Simulation summary

Hf$_3$Sc$_4$O$_{12}$ (space group No. 1), copper interstitial (Cu$_\text{i}$) by the study of a defect (r2SCAN, against HSE06's band edges) => defect's formation energy in mid-gap, under the growth that favours it 2.83 eV, mid-gap cost of interstitial Cu from its element 2.83 eV
Nb$_2$SrO$_4$ (space group No. 57), substitutional sodium impurity at the strontium site (NaSr) by the study of a defect (r2SCAN, against HSE06's band edges) => defect's formation energy in mid-gap, under the growth that favours it -0.86 eV